Simulation summary

Crystal & Space group & System & Method & d$_{min}$(Mo–S), q = +3 [angstrom] & d$_{min}$(Mo–S), q = +2 [angstrom] & d$_{min}$(Mo–S), q = 0 [angstrom] & d$_{min}$(Mo–S), q = -1 [angstrom] \\
\hline
2H-WS$_2$ & P6$_3$/mmc & point defect Mo$_{\mathrm{i}}$ & DD-RSH-CAM & 2.45 & 2.47 & 2.27 & 2.22 \\